DFT results

Formula & Symmetry & System & Theory & Remark & Result & measured \\
\hline
L10 MnPd & - & +3% uniaxial strain along [001], other dimensions held & r2SCAN+SOC & - & DOS near EF (about ±0.4 eV) 0.338 states/eV per atom; largest single-site spin moment (m_max) 4.166 μB; maximum absolute local orbital moment 0.005 μB & unstrained MnPd (CuAuI type, P4/mmm): ordered moment = 4.4 μB (for Mn, 298 K, neutron diffraction) \\
Ga2Al3P4As & Imm2, No. 44 & +1.2% biaxial strain in the (010) plane & PBEsol & - & total energy per atom referenced to zero strain 3.201 meV atom⁻¹; average of the two in-plane principal stresses (tension taken as positive) 2.035 GPa & - \\
Zr3TiCo4Si4 & I4mm & - & SevenNet-0 (machine-learned potential) & - & bulk modulus B0 156 GPa & - \\
TiIr2Au & P4/mmm, No. 123 & - & r2SCAN+SOC & - & computed E_gap 0.00 eV & - \\
stannite CCdTS & I-42m, No. 121 & - & PBEsol & without LO-TO splitting & highest optical phonon frequency at Γ 338 1/cm & - \\
Ag3Tl3Te4Se2 & C2/m, No. 12 & - & HSE06 & - & computed E_gap 0.00 eV & - \\
Ca2PdO4 & Cmmm, No. 65 & - & LDA & - & ΔEf -2.40 eV per atom & - \\
BeHgMg2Se4 & R3m, No. 160 & on the lattice of BeHgMg2S4 & evGW0@PBEsol & - & computed smallest valence-to-conduction band gap at the same k-point 2.142 eV & - \\
WMo3N4 & P3m1 & - & PBEsol & - & elastic tensor component C33 647.4 GPa; elastic tensor component C44 42.60 GPa; Poisson's ratio (Voigt–Reuss–Hill average) 0.396; longitudinal sound speed in the polycrystalline material 6.287 km/s; transverse elastic wave velocity in the polycrystal 2.611 km/s; θD^el 389.4 K & - \\
MgPb2S2Se & I4/mmm, No. 139 & - & HSE06 & - & computed E_gap 1.61 eV & - \\
BaTiTa2O8 & C2/m & on the lattice of BaTiV2O8 & AM05+U & - & computed E_gap 3.47 eV & - \\
ZnHfO3 & R3c, No. 161 & - & MACE-MPA-0+D3(BJ) (machine-learned potential) & - & bulk modulus B0 127 GPa & - \\